DFT results

MgZnAl4O8 (R3m), N-on-O substitution (next to 2 Al, 1 Mg and 1 Zn), substitution level 1/16 by LC-ωPBE (remark: doubtful) → calculated largest gap near EF 8.027 eV
CdAt2 (R-3m), neutral At-on-Cd antisite defect (site 1 of 2), 24-atom host supercell by r2SCAN+D3(BJ) (remark: doubtful: the moment doesn't fit the electron count, so bands are partly filled on this k-mesh) → total spin moment ms of the cell 1.444 μB, highest spin moment of any atom 0.545 μB
CaLa2ZrO6 (P2_1/c) by PBEsol → Debye temperature ΘD from the average sound velocity 449.7 K
Ca2Ge3O8 (C2/m), (110) surface, 15.4 Å film by HSE06 → ionization potential (IP) 7.9 eV